DFT results

- Nb2NSe2 [R-3m, #166]: r2SCAN+rVV10 volume 16.9 Å³/atom
- TiTaOs2 [Fm-3m]: DFT-r2SCAN volume 15.3 Å³/atom
- Ba2Ti3TaAs4O2 [Cmmm, #65]: DFT-PBEsol volume 19.6 Å³/atom
- Zn3W3O8 [P6_3mc, #186]: DFT-r2SCAN volume 13.1 Å³/atom
- FeCo3Pt2 [Cmmm, #65]: DFT-r2SCAN volume 12.8 Å³/atom
- Y3As2Se [Immm, #71]: DFT-r2SCAN volume 24.4 Å³/atom
- MgNiSiO4 [P4_122, #91]: r2SCAN+U volume 9.3 Å³/atom
- KCu3O4 [P4/mmm]: r2SCAN+U+rVV10 volume 13.8 Å³/atom
- Sc13S16 [R-3m, #166]: DFT-r2SCAN volume 19.8 Å³/atom
- HgNbO3 [Pm-3m, #221]: DFT-r2SCAN volume 12.9 Å³/atom
- Cu3Al4O8 [P-1, #2]: r2SCAN+U volume 9.8 Å³/atom
- RbAsSeS5 [Pmn2_1, #31]: r2SCAN+rVV10 volume 28.3 Å³/atom
- NaPb5ScO12 [P21/m]: r2SCAN+rVV10 volume 14.4 Å³/atom
- Co5Sn11Ru3Te13 [P-1]: DFT-r2SCAN volume 24.6 Å³/atom
- CsNb16Si4Te16 [P4/m, #83]: r2SCAN+rVV10 volume 28.4 Å³/atom
- NaSr3Hf2Ta3N10 [C2]: DFT-r2SCAN volume 13.9 Å³/atom
- MoNi14Si [P4/mmm]: DFT-r2SCAN volume 10.8 Å³/atom
- CdSnI4 [P-3m1]: r2SCAN+rVV10 volume 38.0 Å³/atom
- InNHF [P2_1, #4]: HSE06+D3 volume 11.8 Å³/atom
- Pb4Re6O19 [I23, #197]: DFT-r2SCAN volume 13.7 Å³/atom
- Zr4CuAl7 [R-3m, #166]: DFT-r2SCAN volume 17.2 Å³/atom
- Ta19C20 [P4/m, #83]: DFT-r2SCAN volume 11.3 Å³/atom
- Li3Zr12O8N8 [P2/m, #10]: DFT-r2SCAN volume 11.9 Å³/atom
- CuV3N2 [P-6m2, #187]: DFT-r2SCAN volume 10.3 Å³/atom
- Zn15SnTe16 [I-43m, #217]: r2SCAN+rVV10 volume 29.1 Å³/atom
- Al2TaVN4 [Pmmn, #59]: DFT-r2SCAN volume 8.9 Å³/atom
- HfW4N8 [P2/m, #10]: DFT-r2SCAN volume 10.4 Å³/atom
- NiRuP6 [C2/m]: DFT-r2SCAN volume 15.5 Å³/atom
- ThTe2 [P-3m1]: DFT-r2SCAN volume 42.2 Å³/atom
- CsAuIn2S4 [P-3m1, #164]: r2SCAN+rVV10 volume 25.0 Å³/atom
- Si5O4N4 [Pmn2_1, #31]: DFT-r2SCAN volume 13.3 Å³/atom
- Ti3SnO8 [Immm, #71]: DFT-HSE06 volume 10.7 Å³/atom